DFT results

| formula | symmetry | case | functional | result | experiment |
|---|---|---|---|---|---|
| ScAlN2 | Pna21 | - | G0W0@r2SCAN | calculated QP gap at the G0W0 level 4.76 eV | - |
| BaSrAlNbO$_{6}$ (110) | F-43m | - | r2SCAN meta-GGA | surface formation energy 1.28 J/m² | - |
| Zn16RuSi15N32 | P1 | start: r²SCAN | GW (G0W0@r2SCAN) | calculated band gap E$_{g}$ 2.65 eV | - |
| V24Si24SbAs22Te | P4mm | - | r2SCAN meta-GGA | formation energy per atom -0.44 eV/atom | - |
| TaN (tantalum nitride) | P6$_{3}$/mmc | (20-23) surface | r2SCAN meta-GGA | WF 3.78 eV | TaN (phase not stated): work function = 4.3 eV (film, approximate, gate metal) |
| Nb3VO4 | Pm-3n | - | r2SCAN meta-GGA | compression modulus 244 GPa | - |
| Rb$_{4}$Sr$_{2}$Ta$_{3}$NbO$_{14}$ | Amm2 | - | HSE06 hybrid DFT | calculated band gap E$_{g}$ 3.25 eV | - |
| Mn6AlSi | P4/mmm | (100) surface | r2SCAN meta-GGA | surface formation energy 1.98 J/m² | - |
| ZnSiN$_{2}$ (zinc silicon nitride) | Pmc2$_{1}$ | - | a search for surface states (r2SCAN) | calculated energy range of the band gap covered by surface states 0.70 eV; calculated extension of filled surface states into the gap from the valence band edge 0.09 eV; calculated intrusion of empty surface bands into the bulk gap 0.61 eV | - |
| Mg$_{3}$Zn$_{7}$Te$_{2}$O$_{16}$ | C222$_{1}$ | - | r2SCAN meta-GGA | calculated lowest direct bandgap 2.07 eV; calculated fundamental gap including spin–orbit effects 2.07 eV | - |
| GaZrTaO6 | P321 | - | r2SCAN meta-GGA | calculated density 7.20 g/cm^3; signed distance to the hull of all other phases (positive above) 42 meV atom⁻¹; cohesive energy (E$_{coh}$) 6.72 eV/atom | - |
| Ba$_{8}$BiV$_{15}$O$_{40}$(SeO$_{3}$)$_{8}$ | Pm | - | r2SCAN meta-GGA | magnetization M 0.00 μB per atom | - |